Calculated properties

## tetragonal Zr₂Ti₃N₅ [I4/mmm, tetragonal], -0.75% biaxial strain in the (001) plane
RPBE results
near-Fermi-level density of states (DOS, window half-width ≈ 0.2 eV): 0.435 states/eV per atom
energy difference ΔE with respect to the unstrained lattice: 2.391 meV per atom
average of the two in-plane principal stresses (tension taken as positive): -4.496 GPa

## HfZrTiO6 [P3m1]
PBE results
hole effective mass (harmonic mean over directions): 0.722 m0

## BiVSe4 [P2/m]
PBE+D3(BJ) results
cell parameter a: 5.519 Å
lattice constant b: 3.636 Å
cell parameter along the c axis: 6.928 Å
mass per unit volume: 6.891 g/cm3
average nearest-neighbor distance ⟨dNN⟩: 2.556 Å
conventional-cell β: 93.52 °

## MgCo6Ge3Si3 [P-6m2], +1.2% biaxial strain in the (0001) plane
PBE results
volume per atom: 12.8 Å^3/atom

## trigonal Co₂PdNi₃ [P3m1, trigonal], -4.5% biaxial strain in the (0001) plane
PBEsol results
cell parameter a: 2.411 Å
cell parameter along the c axis: 12.56 Å
mass per unit volume: 10.51 g/cm3
average nearest-neighbor distance ⟨dNN⟩: 2.411 Å
shortest Pd–neighbor distance in the first coordination shell: 2.411 Å
first-shell Pd bond distance (max.): 2.660 Å

## cubic Cs₂MoCdF₆ [Fm3̄m, cubic]
PBE results
lowest Γ-point phonon frequency excluding acoustic modes (imaginary reported as negative): -71.18 cm^-1

## cubic HfZr [Pm3̄m, cubic]
SCAN results
volume per atom: 22.0 Å^3/atom

## Mg2ZnO3 [P-3m1]
PBE+D3 results
remark: doubtful
lowest Γ-point phonon frequency excluding acoustic modes (imaginary reported as negative): 133.9 cm^-1

## orthorhombic MnFe₂Pt₄Ni₅ [Pmmm, orthorhombic]
PET-OMat-S (machine-learned potential) results
lowest Γ-point phonon frequency excluding acoustic modes (imaginary reported as negative): 72.37 cm^-1

## tetragonal CsAgGe₂Cl₆ [P4/mmm, tetragonal]
PBE results
remark: doubtful: it includes the strain energy of another functional's geometry
ΔEf: -0.89 eV per atom

## tetragonal Ca₃Fe₂O₆ [I4/mmm, tetragonal]
PBE+U results
maximum local spin moment: 4.130 μB

## tetragonal ZrTi₂N₃ [I4/mmm, tetragonal], -4.5% uniaxial strain along [100]
MACE-MPA-0 (machine-learned potential) results
volume per atom: 10.5 Å^3/atom